Crystal & Symmetry & System & Functional & Calculated band gap [eV] \\
\hline
SrGa2Si2 & P-3m1 & - & HSE & 0.00 \\
TiNbMoSi & P4mm & - & rev-vdW-DF2 & 0.00 \\
Li$_{3}$ReO$_{4}$ & I$\bar{4}$2m & - & HSE & 2.13 \\
CdHgZn$_{2}$S$_{4}$ & R3m & -3% uniaxial strain along [11-20] & r2SCAN+D3(BJ) & 0.98 \\